DFT results

Compound & Space group & System & Functional & Remark & Result \\
\hline
Ru(0001), with a full layer of H in fcc hollows & - & reaction H2 → H* + H*, 1.01 nm² cell & rev-vdW-DF2//r²SCAN+rVV10 & not checked against measurements; the product is barely a minimum & reaction energy with the products still adsorbed, referenced to the separated reactants 0.80 eV \\
(Mg, Nb)-codoped w-GaN with Mg on 33.3% and Nb on 16.7% of cation sites & - & zero stress, single Ga24Mg16Nb8N48 SQS, lowest-energy unconstrained switching path found, 48 f.u. reversed & DFT (LDA) & not checked against measurements & energy barrier to polarisation reversal, ΔE_b 56.9 meV per formula unit \\
α-quartz silicon dioxide & - & S-O pair (S_O–O_i), charge -2, atom: O with 2 Si at 1.59 to 1.74 Å, part of the defect & HSE06 ΔSCF on r²SCAN geometries & such values missed their lab check & E_B(O 1s) − E_B(O 1s, perfect crystal) -3.31 eV \\
Co(Me-amd)2 adsorbed on Co(0001) & - & Me-amd: N,N'-dimethylacetamidinate & detailed balance with unit sticking on optB88-vdW//rev-vdW-DF2 & the same calculation in rev-vdW-DF2 missed its lab check on binding energies & log10(k_d/s⁻¹) for desorption at 200 °C -10.9; log10(k_d/s⁻¹) for desorption at 300 °C -4.6; log10(k_d/s⁻¹) for desorption at 400 °C -0.2 \\
an antiparallel bilayer of SnS2 on GaSe in AbbA CbA stacking & - & sites lettered from the bottom, anions in capitals, strained to a common lattice & rev-vdW-DF2 & not checked against measurements; sensitive to the choice of valence shells & ΔE vs. AbbA BaC stacking -4.36 meV per unit cell; interlayer gap Δz between the interfacial atomic planes 3.028 Å \\
clean MgO(100) & - & etch step PF3(g) → F (on 2 Mg) + PF2 (on 2 Mg and 1 O) (PF3 breaking its P-F bond), computational cell spanning 1.41 nm² in the surface plane & r²SCAN+rVV10 & - & HOMO level of the slab before the etch step (E_vac = 0) -5.47 eV; energy of the lowest unoccupied state of the initial slab, referenced to vacuum -1.40 eV \\
pair of bare Ru(0001) and, as its reference, amorphous TiO2 with 4.1 OH/nm² & - & initial uptake of bis(ethylcyclopentadienyl)ruthenium after the inhibitor butanal (100 Pa; a full layer wherever it stays), precursor gas at 10 Pa & transition-state theory on optB88-vdW//r²SCAN+rVV10 (no better than guessing on published processes) & r2SCAN+rVV10 missed its lab check on sticking probabilities; first steps on ideal surfaces, not a film's selectivity; one patch of a glass that a learned potential made; the limits are for a further step that takes 1 s or no time; this approach missed its lab check on selectivity; uptake on Ru(0001) is rough; uptake on TiO2 is rough & log10 uptake-rate ratio, Ru(0001) over TiO2, at 150 °C (lower bound) -11.0; upper limit of log10 of the uptake rate on Ru(0001) over that on TiO2 at 150 °C 0.5 \\
InGaZnO4 & P2/m & Zn on Ga's site, Ga and Zn ordered in rows, charge 0, spin 1/2, about Cs symmetry, nucleus: In with 6 O at 2.15 to 2.25 Å, 3.15 Å from the atom with the most spin & DD-PBE0 on HSE06 geometries & the isotropic part lacks core polarization & isotropic part of the ¹¹⁵In hyperfine interaction -12.5 MHz; ¹¹⁵In anisotropic HF coupling A_aniso (A∥ = A_iso + 2A_aniso) -0.40 MHz \\
YRhIn & P-62m, #189 & at the r2SCAN equilibrium geometry & hybrid DFT (HSE06) & - & ρλ along the a axis at constant λ 24.0 ×10⁻¹⁶ Ω m²; resistivity–mean free path product for transport along c, constant-λ approximation 13.2 ×10⁻¹⁶ Ω m²; ρλ product (constant mean free path, from the direction-averaged conductivity) 18.9 ×10⁻¹⁶ Ω m² \\
CF3CHCHC(CF3)O/θ-CuAl2(001) (Al-terminated) & - & - & detailed balance with unit sticking on RPBE//rev-vdW-DF2 & the same calculation in rev-vdW-DF2 missed its lab check on binding energies & log10(k_d/s⁻¹) for desorption at 200 °C 0.8; log10(k_d/s⁻¹) for desorption at 300 °C 4.1; log10(k_d/s⁻¹) for desorption at 400 °C 6.4 \\
isolated slab with 2 metal-atom layers built from bulk P21/c HfO2 in the (001) orientation & - & with 2 adsorbed H2O per face in a 26 Å² surface unit cell & r²SCAN+rVV10 & not checked against measurements & mean cation–anion bond length in cation layer 1 (numbered from the surface, average of the two faces) 2.130 Å \\
gas-phase dissociative ionization e⁻ + Hacac → CH3CCHC(O)CH3 + OH⁺ + 2 e⁻ & - & parent molecule: acetylacetone (enol) & ωB97M-V//ωB97X-D3(BJ) & - & 0 K thermochemical threshold energy 18.15 eV \\
β-Ga2O3 (C2/m) with Hf on 2.5% of the Ga sites (9.5×10²⁰ cm⁻³) & - & periodic array of neutral dopants, site beside 6 O, at the undoped r2SCAN lattice, no spin-orbit coupling & DFT (r2SCAN) & the same calculation in HSE06 missed its lab check & computed doping-induced band gap change between the host-like band edges 0.068 eV \\
splitting of adsorbed BH2N(C(CH3)(NCH3))(CH3) into surface-bound BH2 and N,N'-dimethylacetamidinate fragments on the (111) face of copper & - & Me-amd: N,N'-dimethylacetamidinate & RPBE//rev-vdW-DF2 & - & apparent activation barrier, referenced to the gas-phase reactant 1.53 eV \\
a free-standing (112) film of 8 cation layers cut from tetragonal (P42/nmc) ZrO2 & - & indexed on a 3.6 × 3.6 × 5.2 Å cell, with 3 NH3 taken up on each face per 37 Å² cell & r²SCAN+rVV10 & not checked against measurements; it may have no barrier to the lower form; only metastable & in-plane surface stress τ in the direction of the 5.08 Å cell vector (positive in tension) -1.73 N/m; surface stress in the in-plane direction orthogonal to the 5.08 Å edge of the surface cell (positive values tensile) 2.93 N/m; magnitude of the surface shear stress along the 5.08 Å cell edge 0.11 N/m \\
the aqueous conversion of [MnCl(OH)(H2O)4]⁺ (octahedral, quintet) to [MnCl(OH)(H2O)3]⁺ (square pyramidal, quintet) & - & balanced by liquid water & r²SCAN-D4/SMD//B3LYP-D4 with no outer waters & not checked against measurements & standard Gibbs free energy change at 25 °C 6.7 kJ mol⁻¹ \\